First-principles data

NiO3Te (space group R-3) by r²SCAN+rVV10 => energy of the lowest non-ferromagnetic order relative to the ferromagnetic state -18 meV per magnetic atom